First-principles data

RPBE//r2SCAN+rVV10 gives the etch step H2O2(g) → H2O (near the surface, with no covalent bond to it) + O (on the site's own Si and its neighbour Ge), with the surface's Si-Ge (the named bond) parted (the first reaction of H2O2 near the Si-Ge dimer bond of (*Ge)2(*GeH)SiH; Ge in place of three of the site's Si neighbours) on (2×1) Si(100) with H on every dimer atom, one each (surface unit cell of 1.18 nm²) (remark: not checked against measurements) an adsorption energy before reaction (negative if bound) of 0.09 eV and a reaction energy (from the separated reactants to the product) of -3.92 eV. RPBE//r2SCAN+rVV10 predicts that the ligand transfer F* + AlCl(CH3)2 → Cl* + AlF(CH3)2, which hands Cl to a top Hf atom (originally bonded to 5 F and 3 O; already with 1 Cl in place of as many F) on fluorinated monoclinic HfO2(-111), with 18.3 F per nm² (1.31 nm² cell) (remark: not checked against measurements; the starting surface has a lower form; the surface is metastable, as it has a lower form) has an adsorption energy before reaction (negative if bound) of -0.03 eV and a reaction energy (from the separated reactants to the adsorbed products, before desorption) of 0.77 eV.